Calculated properties

HSE06 run on Cd3ZnK4O6 [P1, triclinic] (remark: doubtful: it includes the strain energy of another functional's geometry) finished: K2Cd2O3–K2Zn2O3 mixing energy (P21/c endmembers as reference) = 1.321 meV/atom